Computed values

rutile GeO2, (Al_Ge + V_O) complex, charge 0, spin 1/2, about C2v symmetry, nucleus: Ge with 5 O at 1.83 to 1.90 Å, with the most spin, mean of 2 alike
functional: r2SCAN on HSE06 geometries
remark: this charge is never the stable one
⁷³Ge quadrupolar coupling constant: 17.4 MHz
spin-up minus spin-down electron count in the atom's Voronoi cell: 0.226 electrons